r²SCAN on r²SCAN+rVV10 geometries run on freestanding (101̄0)-oriented film of wurtzite ZnO (P63mc, 6 cation layers thick), 2×1 cell, bare, doped with 1 Be for Zn per 34 Å² cell, dopants in the second cation layer (remark: not checked against measurements) finished: solution energy (taking up wurtzite BeO and giving off wurtzite ZnO) = 0.427 eV per Be, doping-induced change in the vacuum level difference (dopant-side surface minus opposite surface) = 0.07 eV